1. orthorhombic Tl3AlSn4 (space group No. 65): HSE06 (remark: doubtful) density of states within about 0.2 eV of the Fermi level 0.368 states/eV per atom
2. tetragonal HgInGa4Se8 (space group No. 111): r2SCAN energy of formation -0.57 eV per atom
3. tetragonal HfCo4Ge6 (space group No. 121), uniaxial strain ε = +0.5% along [110]: r2SCAN lattice constant a 6.143 Å, lattice constant c 8.520 Å, density 8.781 g/cm³, mean distance to the nearest neighbour 2.338 Å, shortest distance from Hf to its first shell of neighbours 2.777 Å, longest distance from Hf to its first shell of neighbours 3.456 Å
4. tetragonal CuHf2Sb3 (space group No. 115): PBEsol (remark: doubtful: the k-mesh, or the interpolation on it, may be too coarse) density of states within about 0.2 eV of the Fermi level 0.565 states/eV per atom
5. Mg4RhCu2Ag (space group R-3m): SevenNet-0 (machine-learned potential) (remark: without LO-TO splitting) top optical phonon 259 cm⁻¹
6. Mo3Co3Ru2 (space group Pmm2): HSE06 (remark: doubtful) density of states within about 0.2 eV of the Fermi level 0.462 states/eV per atom
7. orthorhombic Pt6Zn3Al2Ga (space group No. 65): HSE06 calculated band gap 0.00 eV
8. orthorhombic Na2SnS2Te (space group No. 44), in the Ag2SnS2Te lattice: HSE06 mean distance to the nearest neighbour 2.479 Å, mean distance from the Na site to its 4 nearest neighbours 2.685 Å
9. monoclinic Mn2CoS2O4 (space group No. 8), uniaxial strain ε = +1.6% along [010]: rev-vdW-DF2 net moment 0.57 μB per atom
10. tetragonal CuPS3 (space group No. 136): r2SCAN mean electron mass 2.05 electron masses
11. cubic Ti3GaC (space group No. 221): OFR2 volume 14.1 Å³ per atom
12. tetragonal CuAuInAlTe4 (space group No. 82), +0.8% equibiaxial strain in (110): r2SCAN+rVV10+SOC volume 29.9 Å³ per atom